According to r2SCAN meta-GGA, an O atom (bonded to 3 In and 1 Zn; 2.59 Å from the defect) at an O vacancy holding one H (charge +1; as H on metal; the missing O was bonded to 4 In and 1 Zn; nearest metals Zn at 1.9 Å, In at 2.4 Å, In at 2.6 Å, In at 2.8 Å and In at 2.8 Å) in a-InZnO (In:Zn = 5:1) (remark: not checked against measurements; a learned potential made the glass; without the cell's charged background, about 0.2 eV higher per unit of positive charge; with the core hole its sign may differ) has an O 1s binding energy shift in the initial-state approximation, relative to the O mean in the pristine film of 0.09 eV and a defect-induced initial-state shift in the O 1s binding energy of the same atom of 0.43 eV. According to r2SCAN meta-GGA, an O atom (bonded to 1 Ga and 2 Zn; 1.81 Å from the defect) at interstitial H (charge -1; as a hydroxyl; nearest metals Zn at 2.4 Å, Zn at 2.4 Å, In at 2.7 Å, In at 2.7 Å and Ga at 2.7 Å) in amorphous In-Ga-Zn oxide (In:Ga:Zn = 5:1:3) (remark: not checked against measurements; a learned potential made the glass; it may ionize in a larger cell; metals trap two of the electrons, and in HSE06 such forms are almost never as stable as charge +1; without the cell's charged background, about 0.2 eV higher per unit of positive charge; with the core hole its sign may differ) has an O 1s binding energy shift in the initial-state approximation, relative to the O mean in the pristine film of 0.57 eV and a defect-induced initial-state shift in the O 1s binding energy of the same atom of -0.11 eV. At the r2SCAN meta-GGA level, an O atom (bonded to 2 In and 1 Ga; to 3 In and 1 Ga without the defect; 2.22 Å from the defect) at an O vacancy (charge +2; the missing O was bonded to 2 In and 1 Ga; nearest metals In at 2.2 Å, Ga at 2.7 Å, Zn at 2.7 Å, In at 2.7 Å and Zn at 3.0 Å) in amorphous phase of In-Ga-Zn-O with 2:1:1 cation stoichiometry (remark: not checked against measurements; a learned potential made the glass; without the cell's charged background, about 0.2 eV higher per unit of positive charge; with the core hole its sign may differ) shows an O 1s binding energy shift in the initial-state approximation, relative to the O mean in the pristine film of -0.08 eV and a defect-induced initial-state shift in the O 1s binding energy of the same atom of 0.21 eV. According to r2SCAN meta-GGA, an O atom (neighbours Ga at 1.82 Å (which has 4 O), In at 2.14 Å (4 O), In at 2.19 Å (6 O); 2.94 Å from the defect) at an O vacancy holding two H (charge 0; as two H on metals; the missing O was bonded to 2 In and 2 Zn; nearest metals In at 2.0 Å, Zn at 2.2 Å, In at 2.3 Å, Zn at 2.5 Å and Zn at 3.5 Å) in InGaZnO4 in a low-density amorphous state at 5.53 g/cm³ (remark: not checked against measurements; a learned potential made the glass; with the core hole its sign may differ) has an O 1s binding energy shift in the initial-state approximation, relative to the O mean in the pristine film of -0.24 eV and a defect-induced initial-state shift in the O 1s binding energy of the same atom of -0.49 eV. At the r2SCAN meta-GGA level, an O atom (bonded to 4 In; to 3 In without the defect; 3.30 Å from the defect) at interstitial H (charge +1; as a hydroxyl; nearest metals In at 2.7 Å, In at 2.8 Å, In at 2.8 Å, Ga at 3.0 Å and In at 3.2 Å) in a-InGaO (In:Ga = 3:1) (remark: not checked against measurements; a learned potential made the glass; includes a lasting rearrangement of the glass; without the cell's charged background, about 0.2 eV higher per unit of positive charge; with the core hole its sign may differ) shows an O 1s binding energy shift in the initial-state approximation, relative to the O mean in the pristine film of -0.44 eV and a defect-induced initial-state shift in the O 1s binding energy of the same atom of -0.02 eV. At the r2SCAN meta-GGA level, an O atom (bonded to 1 In, 1 Ga and 1 Zn; to 1 In, 2 Ga and 1 Zn without the defect; 1.95 Å from the defect) at an O vacancy (charge +2; the missing O was bonded to 2 Ga and 1 Zn; nearest metals Zn at 1.6 Å, Ga at 2.4 Å, Ga at 2.7 Å, Zn at 3.5 Å and Ga at 3.5 Å) in amorphous phase of In-Ga-Zn-O with 2:3:1 cation stoichiometry (remark: not checked against measurements; a learned potential made the glass; without the cell's charged background, about 0.2 eV higher per unit of positive charge; with the core hole its sign may differ) shows an O 1s binding energy shift in the initial-state approximation, relative to the O mean in the pristine film of -0.63 eV and a defect-induced initial-state shift in the O 1s binding energy of the same atom of -0.45 eV. At the r2SCAN meta-GGA level, an O atom (bonded to 3 In and 1 Ga; 3.99 Å from the defect) at interstitial H (charge +1; as a hydroxyl; nearest metals In at 2.6 Å, In at 2.8 Å, In at 2.9 Å, In at 3.0 Å and Ga at 3.1 Å) in amorphous phase of In-Ga-Zn-O with 2:2:1 cation stoichiometry (remark: not checked against measurements; a learned potential made the glass; without the cell's charged background, about 0.2 eV higher per unit of positive charge; with the core hole its sign may differ) shows an O 1s binding energy shift in the initial-state approximation, relative to the O mean in the pristine film of 0.10 eV and a defect-induced initial-state shift in the O 1s binding energy of the same atom of 0.26 eV. According to r2SCAN meta-GGA, an O atom (bonded to 4 In; 2.45 Å from the defect) at interstitial H (charge -1; as H on metal; nearest metals In at 1.9 Å, In at 2.0 Å, In at 2.8 Å, In at 2.8 Å and In at 3.3 Å) in amorphous-phase In2O3 (remark: not checked against measurements; a learned potential made the glass; usually not the lowest form at this charge; without the cell's charged background, about 0.2 eV higher per unit of positive charge; with the core hole its sign may differ) has an O 1s binding energy shift in the initial-state approximation, relative to the O mean in the pristine film of -0.17 eV and a defect-induced initial-state shift in the O 1s binding energy of the same atom of -0.13 eV. At the r2SCAN meta-GGA level, an O atom (bonded to 3 Zn; 3.53 Å from the defect) at an O vacancy (charge 0; the missing O was bonded to 3 In and 1 Zn; nearest metals In at 1.2 Å, Zn at 2.1 Å, In at 2.3 Å, In at 3.1 Å and In at 3.2 Å) in a-InZnO (In:Zn = 1:2) (remark: not checked against measurements; a learned potential made the glass; the structure isn't a minimum in HSE06; with the core hole its sign may differ) shows an O 1s binding energy shift in the initial-state approximation, relative to the O mean in the pristine film of -0.54 eV and a defect-induced initial-state shift in the O 1s binding energy of the same atom of 0.05 eV. At the r2SCAN meta-GGA level, an O atom (bonded to 2 Ga and 1 Zn; 3.56 Å from the defect) at interstitial H (charge -1; as H on metal; nearest metals Ga at 1.6 Å, Ga at 2.2 Å, Ga at 3.0 Å, Zn at 3.1 Å and Zn at 3.3 Å) in a-GaZnO (Ga:Zn = 1:1) (remark: not checked against measurements; a learned potential made the glass; usually not the lowest form at this charge; without the cell's charged background, about 0.2 eV higher per unit of positive charge; with the core hole its sign may differ) shows an O 1s binding energy shift in the initial-state approximation, relative to the O mean in the pristine film of 0.31 eV and a defect-induced initial-state shift in the O 1s binding energy of the same atom of 0.02 eV. At the r2SCAN meta-GGA level, an O atom (bonded to 1 In and 2 Ga; 2.76 Å from the defect) at an O vacancy holding two H (charge +2; as one H on metal and a hydroxyl; the missing O was bonded to 1 In and 2 Ga; nearest metals Ga at 1.6 Å, Ga at 2.0 Å, In at 2.6 Å, Ga at 3.2 Å and Ga at 3.3 Å) in amorphous In-Ga-Zn oxide (In:Ga:Zn = 1:4:1) (remark: not checked against measurements; a learned potential made the glass; without the cell's charged background, about 0.2 eV higher per unit of positive charge; with the core hole its sign may differ) shows an O 1s binding energy shift in the initial-state approximation, relative to the O mean in the pristine film of 0.19 eV and a defect-induced initial-state shift in the O 1s binding energy of the same atom of 0.00 eV. At the r2SCAN meta-GGA level, an O atom (bonded to 1 Ga and 3 Zn; 2.79 Å from the defect) at an O vacancy holding two H (charge +2; as one H on metal and a hydroxyl; the missing O was bonded to 1 Ga and 3 Zn; nearest metals Ga at 1.7 Å, Zn at 2.0 Å, Zn at 2.1 Å, Zn at 2.4 Å and Ga at 3.3 Å) in amorphous phase of In-Ga-Zn-O with 1:3:6 cation stoichiometry (remark: not checked against measurements; a learned potential made the glass; includes a lasting rearrangement of the glass; without the cell's charged background, about 0.2 eV higher per unit of positive charge; with the core hole its sign may differ) shows an O 1s binding energy shift in the initial-state approximation, relative to the O mean in the pristine film of -0.27 eV and a defect-induced initial-state shift in the O 1s binding energy of the same atom of 0.15 eV. According to r2SCAN meta-GGA, an O atom (bonded to 1 In and 3 Zn; 3.33 Å from the defect) at an O vacancy holding one H (charge +1; as H on metal; the missing O was bonded to 1 In and 2 Zn; nearest metals Zn at 2.0 Å, Zn at 2.2 Å, In at 2.5 Å, Zn at 3.0 Å and In at 3.1 Å) in amorphous phase of In-Ga-Zn-O with 2:1:3 cation stoichiometry (remark: not checked against measurements; a learned potential made the glass; without the cell's charged background, about 0.2 eV higher per unit of positive charge; with the core hole its sign may differ) has an O 1s binding energy shift in the initial-state approximation, relative to the O mean in the pristine film of 0.51 eV and a defect-induced initial-state shift in the O 1s binding energy of the same atom of 0.34 eV. At the r2SCAN meta-GGA level, an O atom (bonded to 3 In and 1 Ga; 3.12 Å from the defect) at interstitial H (charge +1; as a hydroxyl; nearest metals In at 2.6 Å, In at 2.6 Å, In at 2.8 Å, In at 2.9 Å and In at 3.1 Å) in amorphous In-Ga-Zn oxide (In:Ga:Zn = 3:1:1) (remark: not checked against measurements; a learned potential made the glass; without the cell's charged background, about 0.2 eV higher per unit of positive charge; with the core hole its sign may differ) shows an O 1s binding energy shift in the initial-state approximation, relative to the O mean in the pristine film of 0.00 eV and a defect-induced initial-state shift in the O 1s binding energy of the same atom of 0.05 eV. According to r2SCAN meta-GGA, an O atom (bonded to 2 In and 1 Zn; to 2 In and 2 Zn without the defect; 3.47 Å from the defect) at interstitial H (charge -1; as a hydroxyl; nearest metals Ga at 2.4 Å, Zn at 2.5 Å, Zn at 2.5 Å, Zn at 2.7 Å and Ga at 2.7 Å) in amorphous phase of In-Ga-Zn-O with 1:3:2 cation stoichiometry (remark: not checked against measurements; a learned potential made the glass; metals trap two of the electrons, and in HSE06 such forms are almost never as stable as charge +1; includes a lasting rearrangement of the glass; without the cell's charged background, about 0.2 eV higher per unit of positive charge; with the core hole its sign may differ) has an O 1s binding energy shift in the initial-state approximation, relative to the O mean in the pristine film of -0.56 eV and a defect-induced initial-state shift in the O 1s binding energy of the same atom of -0.72 eV. According to r2SCAN meta-GGA, an O atom (neighbours Zn at 1.85 Å (which has 3 O), In at 2.09 Å (5 O), Zn at 2.10 Å (4 O), Zn at 2.22 Å (4 O); 2.76 Å from the defect) at an O vacancy (charge 0; the missing O was bonded to 2 In and 3 Zn; nearest metals Zn at 1.7 Å, In at 2.0 Å, Zn at 2.2 Å, Zn at 2.6 Å and In at 2.6 Å) in a-InZnO (In:Zn = 1:1) (remark: not checked against measurements; a learned potential made the glass; with the core hole its sign may differ) has an O 1s binding energy shift in the initial-state approximation, relative to the O mean in the pristine film of 0.77 eV and a defect-induced initial-state shift in the O 1s binding energy of the same atom of 0.35 eV. According to r2SCAN meta-GGA, an O atom (bonded to 1 In, 1 Ga and 1 Zn; 3.29 Å from the defect) at an O vacancy (charge 0; the missing O was bonded to 2 Ga and 1 Zn; nearest metals Ga at 1.5 Å, Ga at 1.8 Å, Ga at 3.2 Å, Zn at 3.3 Å and Zn at 3.4 Å) in amorphous phase of In-Ga-Zn-O with 1:1:2 cation stoichiometry (remark: not checked against measurements; a learned potential made the glass; includes a lasting rearrangement of the glass; with the core hole its sign may differ) has an O 1s binding energy shift in the initial-state approximation, relative to the O mean in the pristine film of -0.39 eV and a defect-induced initial-state shift in the O 1s binding energy of the same atom of 0.06 eV. At the r2SCAN meta-GGA level, an O atom (bonded to 3 In and 1 Ga; 3.35 Å from the defect) at an O vacancy (charge +2; the missing O was bonded to 3 In and 1 Ga; nearest metals In at 2.1 Å, Ga at 2.1 Å, In at 2.4 Å, In at 2.7 Å and Ga at 3.1 Å) in amorphous In-Ga oxide (In:Ga = 2:1) (remark: not checked against measurements; a learned potential made the glass; without the cell's charged background, about 0.2 eV higher per unit of positive charge; with the core hole its sign may differ) shows an O 1s binding energy shift in the initial-state approximation, relative to the O mean in the pristine film of 0.74 eV and a defect-induced initial-state shift in the O 1s binding energy of the same atom of 0.19 eV. According to r2SCAN meta-GGA, an O atom (bonded to 3 In and 1 Zn; 3.87 Å from the defect) at interstitial H (charge -1; as H on metal; nearest metals In at 1.9 Å, In at 2.0 Å, Ga at 2.8 Å, Ga at 3.0 Å and In at 3.5 Å) in amorphous phase of In-Ga-Zn-O with 3:2:1 cation stoichiometry (remark: not checked against measurements; a learned potential made the glass; the structure isn't a minimum in HSE06; usually not the lowest form at this charge; without the cell's charged background, about 0.2 eV higher per unit of positive charge; with the core hole its sign may differ) has an O 1s binding energy shift in the initial-state approximation, relative to the O mean in the pristine film of 0.21 eV and a defect-induced initial-state shift in the O 1s binding energy of the same atom of -0.24 eV. At the r2SCAN meta-GGA level, an O atom (bonded to 1 In, 1 Ga and 2 Zn; to 1 In, 1 Ga and 1 Zn without the defect; 2.80 Å from the defect) at an O vacancy holding two H (charge 0; as two H on metals; the missing O was bonded to 2 In and 2 Ga; nearest metals Ga at 1.7 Å, Ga at 2.2 Å, In at 2.4 Å, In at 2.4 Å and Zn at 3.6 Å) in amorphous phase of In-Ga-Zn-O with 4:2:3 cation stoichiometry (remark: not checked against measurements; a learned potential made the glass; with the core hole its sign may differ) shows an O 1s binding energy shift in the initial-state approximation, relative to the O mean in the pristine film of -0.16 eV and a defect-induced initial-state shift in the O 1s binding energy of the same atom of 0.13 eV. According to r2SCAN meta-GGA, an O atom (bonded to 3 In and 1 Ga; 3.01 Å from the defect) at an O vacancy (charge 0; the missing O was bonded to 1 In and 3 Ga; nearest metals In at 1.5 Å, Ga at 1.6 Å, Ga at 2.7 Å, Ga at 2.7 Å and Ga at 3.1 Å) in a-InGaO (In:Ga = 1:1) (remark: not checked against measurements; a learned potential made the glass; includes a lasting rearrangement of the glass; with the core hole its sign may differ) has an O 1s binding energy shift in the initial-state approximation, relative to the O mean in the pristine film of 0.59 eV and a defect-induced initial-state shift in the O 1s binding energy of the same atom of -0.16 eV. According to r2SCAN meta-GGA, an O atom (bonded to 2 In, 1 Ga and 1 Zn; 2.68 Å from the defect) at interstitial H (charge -1; as a hydroxyl; nearest metals Zn at 2.4 Å, Ga at 2.5 Å, Ga at 2.6 Å, In at 2.8 Å and Ga at 2.8 Å) in amorphous In-Ga-Zn oxide (In:Ga:Zn = 2:1:2) (remark: not checked against measurements; a learned potential made the glass; the structure isn't a minimum in HSE06; it may ionize in a larger cell; metals trap two of the electrons, and in HSE06 such forms are almost never as stable as charge +1; includes a lasting rearrangement of the glass; without the cell's charged background, about 0.2 eV higher per unit of positive charge; with the core hole its sign may differ) has an O 1s binding energy shift in the initial-state approximation, relative to the O mean in the pristine film of -0.27 eV and a defect-induced initial-state shift in the O 1s binding energy of the same atom of -0.11 eV. At the r2SCAN meta-GGA level, an O atom (neighbours Zn at 1.94 Å (which has 4 O), Zn at 2.05 Å (4 O), In at 2.16 Å (6 O), In at 2.33 Å (6 O)) in a-InZnO (In:Zn = 2:1) (melt-quench model no. 1, without defects) (remark: not checked against measurements; a learned potential made the glass) shows an O 1s binding energy shift in the initial-state approximation, relative to the O mean in the pristine film of 0.21 eV. At the r2SCAN meta-GGA level, an O atom (bonded to 1 In, 1 Ga and 1 Zn; 3.09 Å from the defect) at interstitial H (charge -1; as H on metal; nearest metals Zn at 1.7 Å, In at 2.0 Å, Zn at 2.4 Å, Zn at 3.1 Å and Ga at 3.3 Å) in amorphous phase of In-Ga-Zn-O with 1:1:4 cation stoichiometry (remark: not checked against measurements; a learned potential made the glass; usually not the lowest form at this charge; without the cell's charged background, about 0.2 eV higher per unit of positive charge; with the core hole its sign may differ) shows an O 1s binding energy shift in the initial-state approximation, relative to the O mean in the pristine film of -0.38 eV and a defect-induced initial-state shift in the O 1s binding energy of the same atom of 0.07 eV.